Computed values

| Crystal | System | Method | Remark | Energy change from the hydride to a hydroxyl with two neighboring trapped electrons at charge -1 [eV] |
|---|---|---|---|---|
| interstitial H in amorphous In-Hf-O with an In/Hf atomic ratio of 5/1 | mean over sites | hybrid DFT (HSE06) | a learned potential made the glass; not checked against measurements; some of its traps are shallow in r2SCAN, and may ionise in a larger cell | -0.46 |